DFT results

r²SCAN predicts that ScNiO$_{3}$ (Pnma) (remark: doubtful: the cells may be in different spin or electronic states, so their differences needn't come from the stated change) has a mean atomic volume of 9.5 Å3/atom.
HSE06 gives Ni$_{2}$VTaO$_{6}$ (R3) a mean atomic volume of 10.4 Å3/atom.
SCAN+rVV10 gives In$_{3}$AlAs$_{4}$ (Cmmm) a mean atomic volume of 21.6 Å3/atom.
SevenNet-l3i5 (machine-learned potential) predicts that Y8Fe (P-62m) has a mean atomic volume of 29.7 Å3/atom.